Calculated properties

| Formula | Case | Theory | Remark | Total EI cross section (10 eV) [Å²] | Total EI cross section (12 eV) [Å²] | Total EI cross section (15 eV) [Å²] | Total EI cross section (20 eV) [Å²] | Total EI cross section (30 eV) [Å²] | Total EI cross section (50 eV) [Å²] |
|---|---|---|---|---|---|---|---|---|---|
| gaseous GeCl2(py) | name: dichloro(pyridine)germanium | binary-encounter-Bethe (BEB) theory on Hartree-Fock orbitals with an ωB97M-V threshold | not checked against measurements | 0.293 | 1.16 | 3.88 | 8.44 | 15.0 | 20.4 |
| gaseous SbH2Ph | name: dihydrido(phenyl)antimony | binary-encounter-Bethe (BEB) theory on Hartree-Fock orbitals with an ωB97M-V threshold | not checked against measurements | 0.456 | 1.67 | 3.93 | 7.81 | 13.2 | 17.3 |
| gaseous Rh(hfac)(C2H4)2 | name: bis(ethylene)(hexafluoroacetylacetonato)rhodium | binary-encounter-Bethe (BEB) theory on Hartree-Fock orbitals with an ωB97M-V threshold | not checked against measurements; Hartree-Fock's electronic state may differ from DFT's | 0.318 | 1.00 | 2.88 | 7.17 | 16.2 | 25.6 |
| gaseous ZnMe(NHMe) | name: methyl(methylamido)zinc | binary-encounter-Bethe (BEB) theory on Hartree-Fock orbitals with an ωB97M-V threshold | not checked against measurements | 0.355 | 0.851 | 1.86 | 4.22 | 7.63 | 10.6 |
| gaseous SnFBr2 | name: dibromofluorotin | binary-encounter-Bethe (BEB) theory on Hartree-Fock orbitals with an ωB97M-V threshold | not checked against measurements | 0.0392 | 0.268 | 1.93 | 4.82 | 8.50 | 11.2 |
| gaseous TiCp2Cl2 | name: dichlorobis(cyclopentadienyl)titanium | binary-encounter-Bethe (BEB) theory on Hartree-Fock orbitals with an ωB97M-V threshold | not checked against measurements; Hartree-Fock's electronic state may differ from DFT's | 0.430 | 1.69 | 4.96 | 11.3 | 20.7 | 28.6 |
| gaseous InMe3(C2H4) | name: (ethylene)trimethylindium | binary-encounter-Bethe (BEB) theory on Hartree-Fock orbitals with an ωB97M-V threshold | not checked against measurements | 0.459 | 1.32 | 3.02 | 7.17 | 12.9 | 17.8 |
| gaseous Sb(CF3)2 | name: bis(trifluoromethyl)antimony | binary-encounter-Bethe (BEB) theory on Hartree-Fock orbitals with an ωB97M-V threshold | not checked against measurements | 0.0714 | 0.346 | 1.02 | 2.22 | 5.58 | 9.41 |
| gaseous TiCl2I | name: dichloroiodotitanium | binary-encounter-Bethe (BEB) theory on Hartree-Fock orbitals with an ωB97M-V threshold | not checked against measurements; its ionization threshold is unsure; Hartree-Fock's electronic state may differ from DFT's | 0.207 | 0.903 | 2.92 | 6.64 | 10.9 | 13.9 |
| gaseous tBuNH2 | name: tert-butylamine | binary-encounter-Bethe (BEB) theory on Hartree-Fock orbitals with an ωB97M-V threshold | not checked against measurements | 0.0895 | 0.353 | 1.24 | 4.03 | 8.43 | 12.3 |
| gaseous Hf(MeCp)2Me(OMe) | name: methoxo(methyl)bis(methylcyclopentadienyl)hafnium | binary-encounter-Bethe (BEB) theory on Hartree-Fock orbitals with an ωB97M-V threshold | not checked against measurements; Hartree-Fock's electronic state may differ from DFT's | 0.941 | 2.76 | 6.04 | 13.8 | 25.6 | 35.5 |
| gaseous SiH3(SMe) | name: (methanethiolato)silane | binary-encounter-Bethe (BEB) theory on Hartree-Fock orbitals with an ωB97M-V threshold | not checked against measurements | 0.165 | 0.638 | 1.92 | 4.52 | 8.10 | 10.6 |